Simulation summary

Compound & Symmetry & System & Functional & Remark & Result \\
\hline
TiSi2 & Fddd & Zn on Ti's site, with a the shortest axis and c the longest & RPBE + defect scattering theory & not checked against measurements & residual resistivity in the dilute limit (averaged over directions) 35.7 μΩ cm per at.% \\
orthorhombic NiSi & #62 & Ag at the Si position & PBEsol + defect scattering theory & not checked against measurements & residual resistivity in the dilute limit (averaged over directions) 8.18 μΩ cm per at.% \\
Al & Fm-3m & Ir on Al's site & PBEsol + defect scattering theory & - & residual resistivity in the dilute limit 4.53 μΩ cm per at.% \\
W5Si3 & I4/mcm & off-center N on Si's site, the 8h Si site & PBEsol + defect scattering theory & not checked against measurements; spin-orbit coupling would change it; another form has nearly the same energy & residual resistivity in the dilute limit (averaged over directions) 50.4 μΩ cm per at.% \\
hexagonal TaSi$_2$ & #180 & off-center N on the Ta site & r²SCAN + defect scattering theory & not checked against measurements; another form has nearly the same energy & residual resistivity in the dilute limit (averaged over directions) 63.8 μΩ cm per at.%; residual resistivity in the dilute limit (along a) 79.6 μΩ cm per at.%; residual resistivity in the dilute limit (along c) 32.3 μΩ cm per at.% \\
cubic Cu & #225 & substitutional Ga & RPBE + defect scattering theory & - & residual resistivity in the dilute limit 1.25 μΩ cm per at.% \\
Ni3Si & Pm-3m & off-center C on Si's site & RPBE + defect scattering theory & not checked against measurements; may not be converged with the cell's size & residual resistivity in the dilute limit 20.1 μΩ cm per at.% \\
tetragonal Al$_3$Zr & #139 & Ti at the Al position, the 4c Al site, D023 structure & PBEsol + defect scattering theory & not checked against measurements; it's magnetic in only some functionals & residual resistivity in the dilute limit (averaged over directions) 48.3 μΩ cm per at.% \\
monoclinic CuAl & #12 & off-center Cl on the Al site, the 2d Al site, cell with β = 125° & LAK + defect scattering theory & not checked against measurements & residual resistivity in the dilute limit (averaged over directions) 19.9 μΩ cm per at.% \\
Al2Ca & Fd-3m & Al vacancy & RPBE + defect scattering theory & not checked against measurements & residual resistivity in the dilute limit 15.3 μΩ cm per at.% \\
cubic Al$_2$Y & #227 & antisite Al on the Y sublattice & PBEsol + defect scattering theory & not checked against measurements & residual resistivity in the dilute limit 32.4 μΩ cm per at.% \\
cubic NiAl & #221 & Al vacancy & LAK + defect scattering theory & not checked against measurements & residual resistivity in the dilute limit 5.47 μΩ cm per at.% \\